Compound & Symmetry & Functional & Elastic constant C44 [GPa] & Poisson's ratio (Hill average) & Longitudinal speed of sound in a polycrystal [km/s] & Transverse speed of sound in a polycrystal [km/s] & Elastic Debye temperature [K] \\
\hline
Hg₂Mg₃Te₅ & R3m & PET-MAD-S 1.6 (machine-learned potential) & 9.51 & 0.366 & 3.091 & 1.422 & 146.6 \\
IrNi₃Y₄ & I4/mmm & SevenNet-l3i5 (machine-learned potential) & 17.33 & 0.380 & 3.993 & 1.759 & 218.5 \\